| crystal | case | functional | remark | log10 of net reaction events per site per second at 150 °C, disregarding competing reactions | log10 of net reaction events per site per second at 250 °C, disregarding competing reactions | log10 of net reaction events per site per second at 350 °C, disregarding competing reactions | log10 of net reaction events per site per second at 450 °C, disregarding competing reactions |
|---|---|---|---|---|---|---|---|
| hydroxylated hexagonal La2O3(0001) slab with a surface OH concentration of 10.0 nm⁻² | reaction C4H9S* + H* → BuSH at a full inhibitor layer of butanethiol (bound by BuSH + OH* → C4H9S* + H2O; 5.8 per nm²), cell footprint 1.20 nm² | transition-state theory on rev-vdW-DF2//r2SCAN+rVV10 | r2SCAN+rVV10 missed its lab check on layers' densities and losses; the loss may only thin the layer; the slab has a lower form; the surface has many forms, and lower ones may exist | 5.1 | 7.2 | 8.3 | 8.9 |